| formula | symmetry | method | total magnetic moment per atom [μB/atom] |
|---|---|---|---|
| ordered Ga0.75Al0.25P | I-42m | r2SCANh | 0.00 |